Calculated properties

| compound | space group | case | method | remark | result |
|---|---|---|---|---|---|
| zincblende ZnS | - | S antisite on the Zn site (S_{Zn}), ground-state structure at each charge state q | DD-r²SCAN | not checked against measurements | lowest principal value of the force dipole tensor at defect charge q = +1, Fermi level at the top of the valence band (positive when it dilates the crystal) 2.2 eV; median eigenvalue of Pij for q = +1 and EF = Ev (positive = lattice expansion) 10.1 eV; highest principal component of the elastic dipole tensor, P_max (charge state +1, Fermi level at the valence band maximum, positive for expansion of the host) 11.0 eV |
| alpha-AlF₃ (011̄2), 6-fold coordinated site | - | reaction Al* + 3 F* + 2 Hhfac(g) → Al vacancy + AlF(hfac)2(g) + 2 HF(g) at a top Al atom (originally bonded to 6 F), cell area 1.92 nm² | HSE06-D3(BJ)//r²SCAN+rVV10 | r2SCAN+rVV10 missed its lab check on which materials etch | total reaction energy per atom removed 4.26 eV |
| (101) surface of α-cristobalite SiO₂ with a single-silanol density of 4.9 nm⁻² | - | I atom (bonded to B; one of 3 alike) of intact adsorbed BI3, areal coverage of 0.61 per square nanometer | HSE06 ΔSCF on r²SCAN+rVV10 geometries | its lab check passed, but had no case like this | I 3d5/2 binding energy (referenced to the vacuum level of the adsorbate-free surface, calibrated to one measured line) 625.59 eV |
| tetragonal Al₃Hf | I4/mmm | isolated 3.05 nm thick (112) slab, Al3Ti-type (D0₂₂), slab of 13 atomic layers | RPBE on rescaled r²SCAN geometries | this method missed its lab check on elements' work functions | workfunction ϕ 3.90 eV |
| the reaction Ti(C6H6)2* → Ti(C6H6)* + C6H6* on Si-terminated C54-TiSi2(111) precovered with 5.5 I per nm² | - | 1.82 nm² cell | optB88-vdW//rev-vdW-DF2 | the same calculation in rev-vdW-DF2 missed its lab check on clean surfaces' barriers; DFT didn't follow the whole path | ETS − EIS, with the adsorbed reactant as initial state 0.29 eV; TS energy vs. gas-phase reactant -1.13 eV |
| β-Si₃N₄(0001) surface with 6.0 NH₂ groups and 6.0 NH groups per nm² | - | etch step (*N)SiF3 + PF3(g) → *N(PF2) + SiF4(g) (PF3 breaking the last Si-N back bond; once the site has reacted with 2 HF), in-plane cell area of 1.50 nm² | transition-state theory on HSE06-D3(BJ)//r²SCAN+rVV10 with a ωB97M-V cluster correction | r2SCAN+rVV10 missed its lab check on barriers | log10 of the forward rate per vacant site (s⁻¹) from the gas at a reactant partial pressure of 1 Torr and 25 °C -29.0; log10 of the forward rate per vacant site (s⁻¹) from the gas at a reactant partial pressure of 1 Torr and 250 °C -16.3; log10 of the forward rate per vacant site (s⁻¹) from the gas at a reactant partial pressure of 1 Torr and 600 °C -9.4; log10 of the elementary-step rate constant in s⁻¹ from the adsorbed state at T = 25 °C -23.2; log10 of the elementary-step rate constant in s⁻¹ from the adsorbed state at T = 250 °C -8.6; log10 of the elementary-step rate constant in s⁻¹ from the adsorbed state at T = 600 °C -0.8 |
| BN | F-43m | interstitial Mn, in the lowest form on its migration path | HSE06 | a rival form or path lies close; not checked against measurements | relaxation volume in charge state +2 with the Fermi level at the valence band maximum 15.0 Å³; charge-state +2 relaxation volume, Fermi level pinned to the conduction band edge 16.1 Å³ |
| α-GaN | - | B on the Ga site complexed with Li on the Ga site (B_{Ga}–Li_{Ga}), charge -1, spin 1/2, about C1 symmetry, nucleus: Ga with 4 N at 1.92 to 2.02 Å, 2.02 Å from the atom with the most spin | HSE06 | the isotropic part lacks core polarization | isotropic hyperfine parameter a(⁶⁹Ga) -87.8 MHz; dipolar hyperfine coupling T(⁶⁹Ga) (A∥ = A_iso + 2T) -2.61 MHz |
| wurtzite AlN | P6₃mc | Ca on the Al site complexed with a H interstitial (Ca_{Al}–Hᵢ), spin magnetic moments of 1 and 0 μB in charge states -1 and -2, respectively | HSE06 + one-dimensional multiphonon theory | one charge is never the lowest (negative U); the pair isn't bound at some charges; from an extrapolated curve; other routes probably dominate; depends on where the coupling is taken; such values missed their lab check badly, and real capture can be far faster | σp (direct multiphonon, 300 K, q = -2) 2.4e-20 cm²; σp (direct multiphonon, 150 K, q = -2) 2.6e-20 cm²; σp (direct multiphonon, 450 K, q = -2) 4.7e-20 cm²; hole capture coefficient Cp at 300 K by direct multiphonon capture, initial charge state -2 2.2e-13 cm³/s; thermal activation energy of σp near 300 K, hole capture by the defect in charge state -2 0.02 eV |
| bare (1̄11) surface of monoclinic HfO₂ | - | S atom (in CH3S; bonded to C, and to 2 Hf of the surface; accepting an H bond from O) of reacted MeSH (split into CH3S (on Hf) and H (on O)), areal coverage of 0.76 per square nanometer | r²SCAN+rVV10 | other products may be lower | S-C bond distance 1.82 Å; minimum S–Hf bond distance to the substrate 2.60 Å; longest S–Hf bond length to the surface 3.12 Å; r(H···A) as hydrogen-bond acceptor from O–H 2.45 Å; vertical offset Δz from the highest non-H atom of the pre-adsorption surface 0.9 Å |
| a-Si₂N₂O slab carrying 1.7 NH₂, 3.4 OH and 3.4 NH per nm² of surface | - | etch step (*NH)(*O)SiF2 + HF(g) → (*NH)SiF3 + *OH (HF breaking the Si-O back bond, with a neighbouring group of the surface as the proton's relay; once the site has reacted with 1 HF), at the Si coordinated before reaction to two F (1.58, 1.60 Å), one O (1.62 Å) and one N (1.68 Å), the 1.62 Å bond breaking, 1.18 nm² cell | rev-vdW-DF2//r²SCAN+rVV10 | not checked against measurements; one patch of a glass that a learned potential made; one site of one small amorphous model; the surface is metastable, as it has a lower form | adsorption energy ΔE_ads of the unreacted species (more negative = more strongly bound) -0.99 eV; ΔE_rxn (separated reactants → product, best site found) -0.73 eV |
| cubic Y2O3 | Ia-3 | Hf on Y's site next to Zr on Y's site, charge +1, spin 1/2, on the Y site with 6 O at a mean 2.28 Å and the Y site with 6 O at a mean 2.28 Å, about C1 symmetry, nucleus: O with 1 Zr at 2.26 Å and 3 Y at 2.28 to 2.36 Å, 2.26 Å from the atom with the most spin | HSE06 | - | p-projected spin magnetization within the atom's PAW sphere 0.005 electrons |
| [CrF₃(H₂O)₂]- (solvent: water) | - | square pyramidal, quintet | ωB97M-V/SMD//B3LYP-D4 with no outer waters | - | ε_HOMO -7.499 eV; LUMO eigenvalue (state may have diffuse character) 0.590 eV; solvation free energy (continuum model) -385.7 kJ mol⁻¹; dipole moment in the center-of-mass frame 13.40 D |
| cubic InP | F4̄3m | N on the P site complexed with a P antisite on the In site (N_{P}–P_{In}), charge 0, atom: N with 3 In at 2.12 Å, part of the defect | r²SCAN ΔSCF | such values missed their lab check; one k-point can split like atoms by about 0.3 eV | N 1s XPS chemical shift vs. N on the P site (q = 0) -1.30 eV; initial-state component of the N 1s XPS chemical shift, referenced to nitrogen substituting for phosphorus in the 0 charge state -1.37 eV; final-state relaxation contribution to the N 1s BE shift (reference: N on the P sublattice at charge 0) 0.07 eV |
| the reaction BH3* → BH2* + H* on Rh(211) precovered with 10.3 B per nm² | - | 1.07 nm² cell | harmonic transition-state theory on r²SCAN+rVV10//rev-vdW-DF2 | the same calculation in rev-vdW-DF2 missed its lab check on clean surfaces' barriers; the slab's lower magnetic state isn't used | log10 of the forward rate constant in s⁻¹ at 200 °C 10.4; log10 of the forward rate constant in s⁻¹ at 300 °C 10.9; log10 of the forward rate constant in s⁻¹ at 400 °C 11.4; log10 of the reverse rate constant in s⁻¹ at 300 °C, per site at unit coverages 6.8; reactive sticking coefficient at 300 °C (log10) 0.0 |
| am-In₂O₃ | - | O atom (bonded to 3 In; 2.64 Å from the defect) at an O vacancy holding one H (charge -1; as H on metal; the missing O was bonded to 3 In; nearest metals In at 1.7 Å, In at 1.9 Å, In at 2.2 Å, In at 3.3 Å and In at 3.7 Å) | HSE06 on r²SCAN geometries | such values missed their lab check; a learned potential made the glass; the structure isn't a minimum in HSE06; it may ionize in a larger cell; metals trap two of the electrons, and in HSE06 such forms are almost never as stable as charge +1 | ¹⁷O quadrupolar coupling constant C_Q 4.64 MHz |
| scission of the B–O bond in the borosilicate glass model cluster B(OH)₂-OSi(OH)₃ by aqueous HF₂⁻ | - | associative attack at 1 molar etchant, with 6 more water molecules included explicitly | ωB97M-V/SMD//B3LYP-D4 | this method missed its lab check | activation free energy at 25 °C (largest rise from the reactants or any earlier minimum) 33.5 kJ mol⁻¹; log10 of the pseudo-first-order Eyring rate constant per bond in s⁻¹ at 25 °C and 1 mol/L etchant 6.9; decimal logarithm of the second-order Eyring rate coefficient per bond in dm³ mol⁻¹ s⁻¹ at 25 °C and infinite dilution 6.9 |
| gaseous B(CF3)3 | - | name: tris(trifluoromethyl)borane | G0W0@ωB97X-D3(BJ)//ωB97X-D3(BJ) | - | vertical ionization energy from occupied level 1 (counted from the HOMO, degenerate levels as one) 13.9 eV; vertical ionization energy from occupied level 2 (counted from the HOMO, degenerate levels as one) 16.0 eV; vertical ionization energy from occupied level 3 (counted from the HOMO, degenerate levels as one) 16.0 eV; vertical ionization energy from occupied level 4 (counted from the HOMO, degenerate levels as one) 16.6 eV; vertical ionization energy from occupied level 5 (counted from the HOMO, degenerate levels as one) 17.6 eV |
| HfZrO4 | Pc | La on Zr's site next to N on O's site, an ordered alloy, in its lowest form at each charge | r²SCAN | not checked against measurements | P_min (q = 0), lowest principal value of the elastic dipole tensor Pij (P > 0 for expansion) 10.9 eV; second-largest principal component of the elastic dipole tensor for charge state 0 (positive if the defect expands the lattice) 18.9 eV; largest principal value of the elastic dipole tensor in charge state 0 (positive for lattice expansion) 20.8 eV |
| MFM capacitor at V = 0 (film: Pca21 Hf₀.₅Zr₀.₅O₂ (001), both electrodes: TiN (111) with N termination) | - | 8 cation planes thick, ordered alloy, rock-salt TiN strained to fit the film, abrupt single-domain model, polarization counted from cubic fluorite, with 1/2 O added for each outermost cation at its top interface | LDA on r²SCAN+rVV10 geometries | not checked against measurements; an electrode reconstructed; such voltages were far off in lab checks, mostly with the wrong sign | built-in bias from the top-minus-bottom electron barrier difference at zero electric displacement -0.34 V |
| the second transition state in the aqueous cleavage of the Si-N bond of SiF3-NHSi(CH3)3 (a cluster model of SiCN) by acid hydrolysis with H3O⁺ | - | 3 further explicit waters, etchant at 1 mol/L, associative path; at this point: H transfer | ωB97M-V/SMD//B3LYP-D4 | - | WBI of the Si–N bond to the leaving group 0.69; IAO partial charge of the central Si 2.01 e; IAO atomic charge on the departing N atom -1.08 e |
| unsupported (101) nanosheet comprising 12 cationic layers of orthorhombic Pca21-ZrO₂ | - | P ∥ c, F⁻(ads) on the P+ face and substitutional F_O on the P− face, 1 of each per 37 Å² cell | LDA on r²SCAN+rVV10 geometries | not checked against measurements; rough, as the bare film leaves this phase | E(modified film + released H₂O) − E(bare film + consumed HF), per pair of charges added to the faces -2.683 eV |
| otherwise H-covered InN(0001) | - | reaction H2O(g) + Cl* → OH* + HCl(g) (exchange with a surface group; the molecule's H atom bonds to the surface group's Cl atom, and the rest of the molecule stays on the surface) at a surface In atom, H on three top atoms in four, a neighbouring In bears H, 1.30 nm² cell | r²SCAN+rVV10 | not checked against measurements | E_ads of the unreacted molecule (negative = bound) -1.41 eV; ΔE_rxn from the separated reactants to the separated products 0.64 eV |
| hexagonal VSi₂ | P6₂22 | freestanding [0001]-oriented nanowire, 0.95 nm in diameter,, periodic V₁₂Si₂₄ cell of 36 atoms, current parallel to the wire, at 300 K | RPBE on rescaled r²SCAN geometries | not checked against measurements | ballistic quantum conductance at ΔEF = -0.2 eV 2.30 G₀; ballistic quantum conductance at ΔEF = -0.1 eV 1.79 G₀; ballistic quantum conductance at ΔEF = +0.1 eV 2.40 G₀; ballistic quantum conductance at ΔEF = +0.2 eV 2.42 G₀ |